Computed values

| formula | symmetry | system | functional | remark | result |
|---|---|---|---|---|---|
| trigonal Al₃N₂P | P3m1 | under +1.5% shear between [0001] and [112̄0] | r2SCAN meta-GGA | - | average nearest-neighbor distance 1.963 angstrom; smallest first-neighbour distance of nitrogen 1.887 angstrom; longest N–neighbour distance in the first coordination sphere 1.996 angstrom |
| Ba2GeO4 | I4/mmm | +2% uniaxial strain along [001], other dimensions held | HSE06 hybrid DFT | - | average nearest-neighbor distance 2.152 angstrom; smallest first-neighbour distance of oxygen 1.870 angstrom; longest O–neighbour distance in the first coordination sphere 1.991 angstrom |
| hexagonal ZnP₂ | P6₃/mmc | cell parameters taken from HgP₂ | DFT (PBEsol) | - | average nearest-neighbor distance 2.589 angstrom; avg. NN distance at the Zn site (12 neighbors) 3.296 angstrom |
| trigonal In₃AsSb₂ | P3m1 | cell parameters taken from In₃PSb₂ | r2SCAN meta-GGA | - | average nearest-neighbor distance 2.714 angstrom; avg. NN distance at the As site (4 neighbors) 2.682 angstrom |
| trigonal WCr₂O₈ | P3̄m1 | cell parameters taken from WMo₂O₈ | r2SCAN+rVV10 | doubtful | average nearest-neighbor distance 1.688 angstrom; avg. NN distance at the Cr site (4 neighbors) 1.687 angstrom |
| hexagonal Zr₄GaO₂S | P6̄m2 | cell parameters taken from Zr₄GaN₂S | r2SCAN meta-GGA | - | average nearest-neighbor distance 2.419 angstrom; avg. NN distance at the O site (6 neighbors) 2.316 angstrom |
| hexagonal AuGa | P6₃/mmc | cell parameters taken from AuSn | DFT (PBEsol) | - | average nearest-neighbor distance 2.816 angstrom; avg. NN distance at the Ga site (6 neighbors) 2.861 angstrom |
| hexagonal ZrCuAl | P6₃/mmc | cell parameters taken from TiCuAl | r2SCAN meta-GGA | - | average nearest-neighbor distance 2.562 angstrom; avg. NN distance at the Zr site (14 neighbors) 2.819 angstrom |
| trigonal MgZn₅S₄Se₂ | P3m1 | cell parameters taken from CdZn₅S₄Se₂ | r2SCAN meta-GGA | - | average nearest-neighbor distance 2.373 angstrom; avg. NN distance at the Mg site (4 neighbors) 2.471 angstrom |
| In2Ga3P4Sb | R3m | +1.6% biaxial strain in the (0001) plane, other dimensions held | r2SCAN meta-GGA | - | average nearest-neighbor distance 2.464 angstrom; smallest first-neighbour distance of indium 2.552 angstrom; longest In–neighbour distance in the first coordination sphere 2.576 angstrom |
| monoclinic BiVO₄ | C2/m | cell parameters taken from InVO₄ | HSE06 hybrid DFT | - | average nearest-neighbor distance 1.758 angstrom; avg. NN distance at the Bi site (6 neighbors) 2.347 angstrom |
| tetragonal Hf₅Ni | P4/mmm | cell parameters taken from Hf₅Pd | r2SCAN meta-GGA | - | average nearest-neighbor distance 2.974 angstrom; avg. NN distance at the Ni site (12 neighbors) 2.916 angstrom |
| Pb8Si7C | R3m | on the lattice of Sn8Si7C | r2SCAN meta-GGA | - | average nearest-neighbor distance 2.470 angstrom; avg. 1NN shell distance (Pb site) 2.626 angstrom |
| LuCu2In | Fm-3m | on the lattice of LuAu2In | r2SCAN meta-GGA | - | average nearest-neighbor distance 2.972 angstrom; avg. NN distance at the Cu site (8 neighbors) 2.972 angstrom |
| Rb2NaLiSe2 | P-4m2 | on the lattice of Rb2NaLiS2 | DFT (PBEsol) | - | average nearest-neighbor distance 2.912 angstrom; avg. NN distance at the Se site (4 neighbors) 2.712 angstrom |
| tetragonal BVO₄ | I4₁/amd | cell parameters taken from BTaO₄ | r2SCAN meta-GGA | - | average nearest-neighbor distance 1.588 angstrom; avg. NN distance at the V site (8 neighbors) 2.047 angstrom |